Calculations on randomly placed Ir atoms on Ni sites in NiSi (space group Pnma, #62) (mean over directions with stationary atoms, defect-to-lattice-site ratio 3.1:100, or 6% of the nickel positions) with r²SCAN + Kubo-Greenwood on PBEsol geometries (remark: over 15% unsure, as the sampled cells differ) yield a residual resistivity ρ0 of 16.6 μΩ-cm and a specific residual resistivity of the defects ρ0/c of 5.3 μΩ cm per % of sites. Calculations on Ga on Si's site next to Ga on Si's site in zinc-blende SiGe (space group F-43m) (an ordered alloy, charge -1, spin 1/2, about C2v symmetry, nucleus: Si with 4 Ge at 2.39 to 2.41 Å, 4.58 Å from the atom with the most spin, mean of 4 alike) with r²SCAN on HSE06 geometries (remark: the cell is far too small for this state; the isotropic part lacks core polarization) yield a ²⁹Si isotropic hyperfine coupling constant of 1.57 MHz and an axial component b of the ²⁹Si hyperfine tensor (A∥ = a + 2b) of -0.85 MHz. Calculations on a surface Ti atom (bonded to 6 O; 1.5 Å below the adsorbate-free surface's top heavy atom) beside intact adsorbed ClF3 on hydroxylated (001) surface of anatase TiO2 with 4.7 terminal OH groups per nm² (adsorption density 0.78 nm⁻²) with PBEsol ΔSCF on r²SCAN+rVV10 geometries (remark: its lab check passed, but had no case like this; the real surface's full reconstruction is left out; partly dissociated, with a bond stretched by over 18%; its calibration, in a metal, may not carry over; less sure for a transition metal in a compound) yield an EB(Ti 2p3/2) (adsorbate-free surface E_vac = 0, calibrated to one experimental line) of 463.01 eV. With TASK on r²SCAN geometries, we obtain for ZnO (P63mc) with Mn on 1.39% of the Zn sites (5.9×10²⁰ cm⁻³) (periodic array of neutral dopants, at the undoped r2SCAN lattice, no spin-orbit coupling) (remark: not checked against measurements) a M_rms·V_cell for dopant scattering of electrons (q = 0.40 Å⁻¹, states 0.54 eV from Ec) of 33 eV Å³. Calculations on a Cl atom (in Cl5Si2; bonded to Si; one of 4 alike) of reacted Si2Cl6 (split into Cl5FSi2 (with F from the slab, on Hf) and Cl (on Hf)) on amorphous HfO2 with 6.7 F per nm² (coverage 0.84 per nm²) with PBEsol ΔSCF on r²SCAN+rVV10 geometries (remark: its lab check passed, but had no case like this; one small patch, and a learned potential made the glass; the surface is metastable, as it has a lower form; other products may be lower) yield an EB(Cl 2p3/2) (adsorbate-free surface E_vac = 0, calibrated to one experimental line) of 206.08 eV. Calculations on a pair made of Li substituting for Zn and Mg substituting for Zn (LiZn–MgZn) in ZnO (charge 0, spin 1/2, about Cs symmetry, nucleus: O with 1 Li at 1.88 Å and 3 Zn at 1.94 to 1.95 Å, 3.41 Å from the atom with the most spin, mean of 2 alike) with DD-PBE0 on HSE06 geometries yield an a_iso(¹⁷O) of -2.06 MHz, an electron–nuclear dipolar coupling constant T for ¹⁷O (A∥ = A_iso + 2T) of -3.43 MHz, an electric quadrupole interaction constant eQV_zz/h of O-17 of 2.76 MHz and a site spin magnetisation (Voronoi-cell integration) of 0.019 electrons. With r²SCAN+rVV10, we obtain for the Ti interstitial (Ti(i)) in cristobalite-like GeSe2 (space group I-42d, #122) (remark: a lower state may be missing; the spin is unsure) a Ti site-projected magnetic moment inside the PAW augmentation sphere, defect charge +3 of 0.90 Bohr magnetons, a Ti site-projected magnetic moment inside the PAW augmentation sphere, defect charge +2 of 1.43 Bohr magnetons, a Ti site-projected magnetic moment inside the PAW augmentation sphere, defect charge 0 of 1.39 Bohr magnetons, a Ti site-projected magnetic moment inside the PAW augmentation sphere, defect charge -1 of 0.85 Bohr magnetons and a Ti site-projected magnetic moment inside the PAW augmentation sphere, defect charge -3 of 0.71 Bohr magnetons. With ωB97M-V/SMD//B3LYP-D4, we obtain for scission of the silicon–oxygen bond of Si(OH)3-OC2H5, a cluster model of deposited SiO2, by OH⁻ in water (3 extra explicit H2O, [etchant] = 1 M, associative pathway) (remark: this method missed its lab check) an electronic energy ΔE of the prereaction complex referenced to the free reactants of -92.4 kJ/mol, an Eel(TS1, Si-O formation) − Eel(separated reactants) of -40.8 kJ/mol, a relative electronic energy of the adduct intermediate (separated reactants set to zero) of -78.3 kJ/mol, a ΔE(TS2, Si–O cleavage) relative to separated reactants of -45.1 kJ/mol and an electronic energy ΔE of the product complex referenced to the free reactants of -92.7 kJ/mol. Calculations on a vacant Si site with added H near the interface between amorphous SiO2 and the amorphous InGaZnO4 beneath it (1.8 angstroms inside the SiO2 (amorphous) from interface 1) with TASK (remark: one site in one model; the passivant doesn't stay bonded at the defect; the defect moves or rebonds away from this site; includes a wider rearrangement of the stack; an unsure charge correction; the same calculation in HSE06 missed its lab check) yield a thermodynamic transition level ε(-1/-3) relative to the valence band maximum of amorphous InGaZnO4 of 1.16 eV. With r²SCAN ΔSCF on r²SCAN+rVV10 geometries, we obtain for an Al atom (in C4H10AlO3; bonded to 2 C, and to 2 O of the surface) of the adsorbed product of the step O-AlEt2* + O3 → O-AlEt(CH2CH2-OOOH)* (earlier: AlEt3 monomer binds at O-H and loses Et as C2H6) on (101) surface of α-cristobalite SiO2 with a single-silanol density of 4.9 nm⁻² (adsorption density 0.61 nm⁻²) (remark: not checked against measurements; the product may have lower forms) an Al 2p3/2 binding energy shift with respect to Al bound to 3 C in gas-phase triethylaluminum of 0.15 eV, an initial-state part of the Al 2p3/2 shift (relative to Al bonded to 3 C in gaseous AlEt3) of 0.75 eV and a final-state (screening) part of the Al 2p3/2 shift (relative to Al bonded to 3 C in gaseous AlEt3) of -0.60 eV. With r²SCAN, we obtain for C on S's site next to C on S's site in 2H-MoS2 (space group P63/mmc) (2H polytype, at the measured lattice, charge -1, D3h symmetry, local vibrational mode: the 5th highest of 5, mostly of atoms other than the defect's C and C, in a phonon gap) (remark: its lab check passed, but had no case like this) a harmonic frequency of 261 cm-1 and a wavenumber ν̃ in the harmonic approximation with both defect C atoms labelled with C-13 instead of C-12 of 261 cm-1. Calculations on an unsupported ultrathin film of alpha-phase Ga2O3 (corundum, R-3c) consisting of 10 cation layers parallel to (10-10) (H2O adsorbed on both surfaces at 7 per 67 Å² each, indexed to lattice parameters 5.0, 5.0 and 13.4 Å) with r²SCAN+rVV10 (remark: not checked against measurements; some molecules are loosely bound and turn easily; sensitive to the arrangement of H) yield an average Bader charge on the cations of cation plane 7, counting from the surface of higher vacuum energy of 1.98 e, an average Bader charge on the cations of cation plane 8, counting from the surface of higher vacuum energy of 1.97 e, an average Bader charge on the cations of cation plane 9, counting from the surface of higher vacuum energy of 1.98 e and an average Bader charge on the cations of cation plane 10, counting from the surface of higher vacuum energy of 1.98 e.